Ba3Ti3O6(BO3)2 in P31m by r2SCANh -> computed band gap 3.94 eV